Calculated properties

CdHgTe<sub>2</sub> in P2<sub>1</sub>/c, neutral mercury-on-cadmium antisite defect, 32-atom cell, chemical potentials of the pure elements | HSE06+D3(BJ) (remark: doubtful: it includes the strain energy of another functional's geometry) | defect formation energy 0.6 eV
Sr4PbO5 in I4, neutral Pb vacancy, 40-atom cell, from the pure elements | DFT-PBEsol | defect formation energy 1.8 eV
CuHgSI in Pna2<sub>1</sub>, neutral native sulfur interstitial, 32-atom cell, chemical potentials of the pure elements | PET-OMat-S (machine-learned potential) | defect formation energy 1.1 eV
YPdSn in P31m, neutral tin-on-palladium antisite defect (next to 3 Sn and 6 Y), 27-atom cell, chemical potentials of the pure elements | optB88-vdW (remark: doubtful: it includes the strain energy of another functional's geometry) | defect formation energy 1.8 eV
TaW<sub>8</sub> in I4/mmm, neutral tantalum-on-tungsten antisite defect (next to 8 W), supercell size: 27 atoms, chemical potential limit: Ta-rich | r2SCAN+D3(BJ)-ATM | defect formation energy -0.4 eV
SrMg<sub>2</sub>PtGe in I4mm, neutral native platinum interstitial, 25-atom cell, chemical potentials of the pure elements | PET-OMat-S (machine-learned potential) | defect formation energy -0.1 eV
A15 Nb<sub>3</sub>Au, neutral vacant gold site, supercell size: 32 atoms, chemical potential limit: Au-rich | DFT (r2SCAN) | defect formation energy 3.6 eV
AgIn<sub>4</sub> in I4/mmm, neutral vacant silver site, supercell size: 25 atoms, chemical potential limit: Ag-rich | DFT (r2SCAN) | defect formation energy -0.1 eV
CaPb<sub>4</sub>S<sub>5</sub> in I4/m, neutral native lead interstitial, 30-atom cell, chemical potentials of the pure elements | DFT (LDA) | defect formation energy 3.2 eV
Rb<sub>2</sub>Te<sub>5</sub> in C2/m, neutral vacant rubidium site, supercell size: 28 atoms, chemical potential limit: Rb-rich | rev-vdW-DF2 | defect formation energy 2.7 eV
MgZnSiO<sub>4</sub> in Cm, neutral vacant silicon site (site 2 of 2), 28-atom cell, chemical potentials of the pure elements | PET-OMat-S (machine-learned potential) | defect formation energy 12.0 eV
Ca2RhN2 in I4/mmm, neutral H interstitial, 25-atom cell, from the pure elements | r2SCAN+SOC | defect formation energy -0.3 eV
BaPd<sub>2</sub>Ag<sub>4</sub> in I4/mmm, neutral vacant barium site, 28-atom cell, chemical potentials of the pure elements | hybrid DFT (HSE06) (remark: doubtful: it includes the strain energy of another functional's geometry) | defect formation energy 2.1 eV
ZrTi<sub>3</sub>C<sub>2</sub>S<sub>2</sub> in P3m1, neutral carbon-on-sulfur antisite defect (next to 6 Ti), 32-atom cell, chemical potentials of the pure elements | revTPSS (remark: doubtful: it includes the strain energy of another functional's geometry) | defect formation energy 3.3 eV
Ca<sub>4</sub>Sn<sub>3</sub>GeN<sub>8</sub> in R-3m, neutral vacant calcium site (site 2 of 2), 32-atom cell, chemical potentials of the pure elements | hybrid DFT (HSE06) (remark: doubtful: it includes the strain energy of another functional's geometry) | defect formation energy 6.6 eV
Au2Ag in I41/amd, neutral Au vacancy (next to 6 Ag and 6 Au), 24-atom cell, Ag-rich | PET-OMAD-S (machine-learned potential) | defect formation energy 0.8 eV
Mn<sub>2</sub>AgAl<sub>3</sub> in P4/mmm, neutral vacant aluminum site (next to 4 Al and 8 Mn), 24-atom cell, chemical potentials of the pure elements | DFT-PBEsol | defect formation energy 2.9 eV
In<sub>6</sub>P<sub>4</sub>AsSb in P3m1, neutral antimony-on-indium antisite defect (site 5 of 6), 36-atom cell, chemical potentials of the pure elements | rev-vdW-DF2 (remark: doubtful: it includes the strain energy of another functional's geometry) | defect formation energy 1.7 eV
Hf<sub>6</sub>Ir<sub>5</sub>Rh in P-1, neutral iridium-on-hafnium antisite defect (site 1 of 3), 24-atom cell, chemical potentials of the pure elements | r2SCAN+rVV10 (remark: doubtful: it includes the strain energy of another functional's geometry) | defect formation energy 3.2 eV
Hf<sub>2</sub>Nb<sub>4</sub>CN<sub>5</sub> in P3m1, neutral vacant nitrogen site (site 4 of 5), 48-atom cell, chemical potentials of the pure elements | MACE-MPA-0 (machine-learned potential) | defect formation energy 1.9 eV
ScZn2BiO6 in R3, neutral Sc-on-Zn antisite (site 1 of 2), 40-atom cell, from the pure elements | SevenNet-l3i5 (machine-learned potential) | defect formation energy -5.6 eV
AgAuS in P2<sub>1</sub>/m, neutral vacant sulfur site, 36-atom cell, chemical potentials of the pure elements | MS1 (remark: doubtful: it includes the strain energy of another functional's geometry) | defect formation energy 1.9 eV
ZnMnAsO in P4mm, neutral As interstitial, 32-atom cell, from the pure elements | DFT (r2SCAN) (remark: doubtful) | defect formation energy 1.0 eV
Cs2Cu3SnF12 in R-3m, neutral Cu vacancy, 36-atom cell, from the pure elements | DFT (r2SCAN) (remark: not the ground state; doubtful) | defect formation energy 4.2 eV